First-principles data

scalar-relativistic CCSD(T) run on isolated neutral Ti–Rh atom pair, state: lowest found, energy reference: free atoms (remark: not checked against measurements) finished: interatomic potential at 1.3 Å = 17.93 eV, interatomic potential at 1.5 Å = 2.288 eV
r2SCAN run on tetragonal (P42/nmc) Hf0.5Zr0.5O2 with Mg on 6.25% of the cation sites and compensating vacancies on 3.12% of the O sites, clamped to the polar phase's (111) plane at 0% biaxial strain, in its own lowest orientation, one quasi-random Hf15Zr15Mg2O62 cell (remark: the same calculation in r2SCAN+rVV10 missed its lab check; the tetragonal cell is distorted, and is tetragonal only on average) finished: average clamped static dielectric constant = 34.4, clamped out-of-plane static dielectric constant, with the fourfold axis tilted about 55° from the normal = 33.8, smallest principal value of εr^S (static) = 20.6, intermediate principal value of the clamped static dielectric tensor = 34.7, greatest principal value of the static relative permittivity tensor at zero strain change = 47.9
LAK on r2SCAN geometries run on amorphous In-Zn-O with In:Zn = 1:2, O atom (bonded to 3 In and 1 Zn; 2.87 Å from the defect) at an O vacancy holding one H (charge +1; as H on metal; the missing O was bonded to 2 In and 2 Zn; nearest metals Zn at 1.9 Å, In at 2.1 Å, In at 2.3 Å, Zn at 2.9 Å and Zn at 3.5 Å) (remark: such values missed their lab check; a learned potential made the glass; the sign means little, as η is near 1) finished: ¹⁷O NMR quadrupolar coupling parameter C_Q = 2.23 MHz
r2SCAN ΔSCF on HSE06 geometries run on HfO2/SiO2 on Si0.75Ge0.25(001) pseudomorphically strained to Si, Si atom (bonded to 1 O at 1.67 Å, 2 Si at 2.38 to 2.50 Å and 1 Ge at 2.46 Å; 1.3 Å from the defect's centre; 0.2 Å into the Si0.75Ge0.25 from the Si0.75Ge0.25/SiO2 interface at the channel's upper face) at an O vacancy (charge 0; at the Si0.75Ge0.25/SiO2 interface at the channel's upper face) in a stack (remark: atoms' shifts narrowly missed their lab check; one small model of the interface; the alloy is an ordered stand-in; the frozen core made Si's shifts 12% too large in test molecules) finished: Si 2p binding energy minus its average over interior sites of the Si0.75Ge0.25 without the defect = 1.30 eV
r2SCAN+rVV10 with HSE06 band edges run on GaSb-I, B in an interstitial position, Δμi = 0 for all elements, relative to the elemental phases (remark: an unsure finite-size correction; a lower state may be missing; the guest may have taken a host atom's site; not checked against measurements) finished: formation energy for EF in the middle of the band gap = 3.71 eV, favored charge state for the Fermi level at the gap center = 1 e
r2SCAN run on TiSi2 in Fddd, O in an interstitial position, lowest-energy site, O coordinated by 2 Si and 1 Ti (remark: rough, from a coarse k-mesh) finished: defect relaxation volume = 9.2 Å3
r2SCAN-D4/SMD//B3LYP-D4 run on the aqueous cleavage of the Ge-O bond of Ge(OH)3-OGe(OH)3 (a cluster model of GeO2) by HF, 3 further explicit waters, etchant at 1 mol/L, associative path (remark: this method missed its lab check) finished: Gibbs free energy of the reactant complex relative to the separated reactants at 25 °C = 0.7 kJ/mol, ΔG_TS1 relative to the sum of the isolated reactants (Ge–F bond making, T = 25 °C) = 22.2 kJ/mol, G_rel of the 1st intermediate (adduct, T = 25 °C, referenced to separated reactants) = 6.8 kJ/mol, Gibbs energy ΔG of the 2nd intermediate (addition complex) relative to the infinitely separated reactants at 25 °C = 2.0 kJ/mol, free energy of the third transition state (Ge-O bond breaking) with respect to the isolated reactants at 25 °C = 16.0 kJ/mol, free energy of the product complex with respect to the isolated reactants at 25 °C = -3.5 kJ/mol
r2SCAN + harmonic transition-state theory run on IrSi in Pnma, N diffusing interstitially, [100] direction, where diffusivity is lowest (remark: not checked against measurements; reaching this path from the most stable site may cost more) finished: log10 of the diffusion coefficient in m²/s at 100 °C = -27.0, log10 of the diffusion coefficient in m²/s at 400 °C = -17.6, log10 of the diffusion coefficient in m²/s at 800 °C = -13.2, Arrhenius activation energy Ea of diffusion at 400 °C = 1.56 eV, log10 of the diffusion pre-exponential factor D0 (m²/s) at 400 °C = -5.9
transition-state theory on HSE06-D3(BJ)//r2SCAN+rVV10 run on amorphous SiO2 with 4.1 OH/nm², reaction O-H* + TiBr4 → O-TiBr3* + HBr, 1.45 nm² slab cell, gas phase at 10 Pa (remark: r2SCAN+rVV10 missed its lab check on sticking probabilities; a higher saddle may lie on the way; a lower path may exist; one patch of a glass that a learned potential made; the slab has a lower form) finished: log10 of the back-reaction rate constant in s⁻¹ at 250 °C = 9.6, log10 of the reaction probability per impingement at T = 250 °C = -1.8
scalar-relativistic ωB97M-V run on isolated neutral C–Cd atom pair, lowest electronic state found, classical scattering, repulsive part of the potential, vs. center-of-mass energy (remark: not checked against measurements) finished: MTCS at 100 eV = 2.59 Å², MTCS at 300 eV = 1.50 Å², MTCS at 1000 eV = 0.735 Å², MTCS at 3000 eV = 0.320 Å²
harmonic transition-state theory on RPBE//rev-vdW-DF2 run on the reaction SiClI3* → SiClI2* + I* on Si-terminated ZrSi2(021) (axes c < a < b) (remark: the path may rise further; only an estimate, as no saddle converged) finished: log10 kb (s⁻¹ per site, unit coverages) at 300 °C = -1.6, base-10 logarithm of the reactive sticking coefficient at 300 °C = -9.6
r2SCAN molecular dynamics run on pristine Ge(100) in the p(2×2) asymmetric-dimer structure, recoil ejection of Ge from the surface, E_recoil = 6.674 eV, directed along the outward normal, on the topmost Ge (3 Ge–Ge bonds to the slab), A_cell = 1.28 nm², T = 0 K, single run finished: force on Ge at 13.92 fs (positive back toward the surface) = 2.56 eV/Å, force on Ge at 25.88 fs (positive back toward the surface) = 3.11 eV/Å, force on Ge at 42.75 fs (positive back toward the surface) = 2.38 eV/Å, force on Ge at 63.22 fs (positive back toward the surface) = 1.36 eV/Å, force on Ge at 82.89 fs (positive back toward the surface) = 1.00 eV/Å, force on Ge at 109.53 fs (positive back toward the surface) = 0.74 eV/Å
harmonic transition-state theory on rev-vdW-DF2 run on the reaction Mo(NH2)* → Mo* + NH2* on Mo/N-terminated β-Mo2N(001) (remark: this method missed its lab check on barriers) finished: base-10 logarithm of the forward reaction rate constant in s⁻¹ at 200 °C = 4.7, base-10 logarithm of the forward reaction rate constant in s⁻¹ at 300 °C = 6.1, base-10 logarithm of the forward reaction rate constant in s⁻¹ at 400 °C = 7.1, log10 kb (s⁻¹ per site, unit coverages) at 300 °C = 9.6
r2SCAN+rVV10//rev-vdW-DF2 run on the reaction Rh(chd)* + O* → Rh(cyclo[CH2CHCHCHCHCH])* + OH* on Rh(211), chd: 1,3-cyclohexadiene (remark: the same calculation in rev-vdW-DF2 missed its lab check; the slab's lower magnetic state isn't used) finished: activation energy relative to the separately adsorbed reactants = 1.40 eV
r2SCAN run on amorphous Ga-Zn oxide (Ga:Zn = 1:2), Ga atom (bonded to 5 O; 3.77 Å from the defect) at interstitial H (charge -1; as H on metal; nearest metals Zn at 1.6 Å, Zn at 1.7 Å, Zn at 2.9 Å, Ga at 3.0 Å and Zn at 3.2 Å) (remark: not checked against measurements; a learned potential made the glass; usually not the lowest form at this charge; without the cell's charged background, about 0.2 eV higher per unit of positive charge; with the core hole its sign may differ) finished: initial-state contribution to the Ga 1s binding energy shift from the average over Ga atoms in the defect-free film = 0.13 eV, defect-induced initial-state shift in the Ga 1s binding energy of the same atom = 0.02 eV
r2SCAN run on monoclinic HfO2 in P21/c, As on Hf's site, net spin 0 μB at charge +1 and 1 μB at charge 0 (remark: one charge is never the lowest (negative U); the host also self-traps holes; such barriers missed their lab check, and real ones can be far lower) finished: ΔEb for hole capture, q = 0 (classical, from potential energy curves along the configuration coordinate) = 0.01 eV, ΔEb for h⁺ capture (Marcus), initial charge state 0 = 0.00 eV
B2GP-PLYP-D3(BJ)//ωB97X-D3(BJ) run on ion-pair production in the gas phase (e + ReO3F → ReO3⁺ + F⁻ + e) (remark: not checked against measurements) finished: thermochemical threshold Eth(0 K) = 12.38 eV
r2SCAN run on Ag atom dissolved interstitially in amorphous NbN, initially placed in the largest voids and relaxed, averaged over sites (remark: not checked against measurements; a learned potential made the glass; the glass settled further at some sites) finished: incorporation energy with respect to bulk Ag = 1.55 eV
RPBE on rescaled r2SCAN geometries run on NiSi in Pnma, suspended (010)-oriented film, 1.34 nm in thickness,, 8 monolayers (remark: this method missed its lab check on elements' work functions) finished: Φ = 4.64 eV
PBEsol ΔSCF on r2SCAN+rVV10 geometries run on bare Si(100), with buckled dimers (p(2×2)), surface Si atom (bonded to H and 3 Si; 0.3 Å below the adsorbate-free surface's top heavy atom) beside reacted MeSH (split into CH3S (on Si) and H (on Si)), coverage 0.85 per nm² (remark: its lab check passed, but had no case like this; other products may be lower) finished: Si 2p3/2 XPS peak position on a binding-energy scale zeroed at the adsorbate-free surface's vacuum level and calibrated with one measured line = 104.42 eV, EB(Si 2p3/2) − EB(substrate Si 2p3/2) = 0.08 eV
B2GP-PLYP-D3(BJ)//ωB97X-D3(BJ) run on ion-pair production in the gas phase (e + RuOBr2 → RuOBr⁺ + Br⁻ + e) (remark: not checked against measurements; a ground state's spin is unsure) finished: thermochemical threshold Eth(0 K) = 8.77 eV
optB88-vdW//rev-vdW-DF2 run on transfer of CH3 from adsorbed Ru(CH3) to the Ru(0001) surface, leaving a Ru adatom (remark: the same calculation in rev-vdW-DF2 missed its lab check) finished: activation energy (Ea) relative to the adsorbed reactant state = 0.61 eV
optB88-vdW//r2SCAN+rVV10 run on bare W(110), reaction Ru(tmm)(CO)3 → C7H5O3Ru* + H* (by C-H scission; Ru(tmm)(CO)3 = tricarbonyl(trimethylenemethane)ruthenium) at a full inhibitor layer of aniline (bound by aniline → C6H6N* + ½ H2; 2.0 per nm²), 1.48 nm² cell (remark: not checked against measurements) finished: transition-state energy relative to the separated reactants = -0.86 eV, ΔE‡ (from the adsorbed state) = 3.46 eV, shift of the transition-state energy by the inhibitor, inhibited less uninhibited surface, each at its best site = 3.73 eV
ωB97M-V/C-PCM//B3LYP-D4 run on the aqueous cleavage of the B-F bond of [B(OH)F2-F]⁻ by OH⁻, 3 further explicit waters, etchant at 1 mol/L, dissociative path (remark: this method missed its lab check; continuum solvation is poor at so high a charge) finished: Gibbs free energy of the reactant complex relative to the separated reactants at 25 °C = 29.5 kJ/mol, Gibbs energy of the first transition state relative to the separated reactants (B-F breaks, 25 °C) = 84.7 kJ/mol, Gibbs free energy of the intermediate (bond cleaved, nothing in its place) relative to the separated reactants at 25 °C = 64.2 kJ/mol, Gibbs energy at 25 °C of the second transition state, where the boron–oxygen bond forms, referenced to infinitely separated reactants = 88.0 kJ/mol, free energy of the product complex with respect to the isolated reactants at 25 °C = -1.6 kJ/mol